First-principles data

Calculations on the gas-phase dissociative electron attachment e⁻ + SiH2(iBu) → SiH(iBu)⁻ + H with B2GP-PLYP-D3(BJ)//ωB97X-D3(BJ) (remark: not checked against measurements) yield a thermodynamic threshold energy at 0 K of 2.11 eV.
With ωB97M-V//ωB97X-D3(BJ), we obtain for the Hf(OH)3⁻ + OH channel of dissociative attachment to Hf(OH)4 in the gas phase (remark: not checked against measurements) a thermodynamic threshold energy at 0 K of 5.22 eV.
With B2GP-PLYP-D3(BJ)//ωB97X-D3(BJ), we obtain for the gas-phase ion-pair formation e⁻ + Te(tBu)F → Te(tBu)⁺ + F⁻ + e⁻ (remark: not checked against measurements) a thermodynamic threshold energy at 0 K of 8.11 eV.
With ωB97M-V//ωB97X-D3(BJ), we obtain for the gas-phase dissociative ionization e⁻ + P(OH) → P⁺ + OH + 2 e⁻ (remark: not checked against measurements) a thermodynamic threshold energy at 0 K of 14.07 eV.
Calculations on the gas-phase dissociative ionization e⁻ + BiPh3 → BiPh2⁺ + Ph + 2 e⁻ with PBE0-D3(BJ)//ωB97X-D3(BJ) (remark: not checked against measurements) yield a thermodynamic threshold energy at 0 K of 9.25 eV.
Calculations on electron-impact cracking of TaO2I gas to TaOI⁺ + O + 2e⁻ with r²SCAN-D4//ωB97X-D3(BJ) (remark: not checked against measurements) yield a thermodynamic threshold energy at 0 K of 14.76 eV.
With r²SCAN-D4//ωB97X-D3(BJ), we obtain for the gas-phase dissociative electron attachment e⁻ + Mo(iPr)F5 → MoF5⁻ + iPr (remark: not checked against measurements) a thermodynamic threshold energy at 0 K of -1.67 eV.
With PBE0-D3(BJ)//ωB97X-D3(BJ), we obtain for the gas-phase dissociative ionization e⁻ + Se(SiMe3)2 → Se(SiMe3) + SiMe3⁺ + 2 e⁻ (remark: not checked against measurements) a thermodynamic threshold energy at 0 K of 9.73 eV.
Calculations on the gas-phase dissociative electron attachment e⁻ + HNiPr2 → NiPr2 + H⁻ (parent molecule: diisopropylamine) with CCSD(T)//ωB97X-D3(BJ) (remark: not checked against measurements) yield a thermodynamic threshold energy at 0 K of 3.26 eV.
Calculations on the gas-phase dissociative ionization e⁻ + GeH2F2 → GeH2F + F⁺ + 2 e⁻ with PBE0-D3(BJ)//ωB97X-D3(BJ) (remark: not checked against measurements) yield a thermodynamic threshold energy at 0 K of 22.79 eV.
Calculations on the gas-phase dissociative electron attachment e⁻ + GeMe → Ge⁻ + CH3 with r²SCAN-D4//ωB97X-D3(BJ) (remark: not checked against measurements) yield a thermodynamic threshold energy at 0 K of 1.06 eV.
Calculations on the gas-phase dissociative electron attachment e⁻ + Ir(MeCp)(C2H4)2 → Ir(C2H4)2 + MeCp⁻ with ωB97M-V//ωB97X-D3(BJ) (remark: not checked against measurements) yield a thermodynamic threshold energy at 0 K of 2.13 eV.